Calculated properties

L12 TiZn3 [Pm-3m] | DFT-r2SCAN | bulk elastic modulus 113 GPa